Task: estimate the PBEsol result for the (110) surface of RuFeRhGa (F-43m) (4.2 Å film).
Answer: surface energy 2.30 J/m2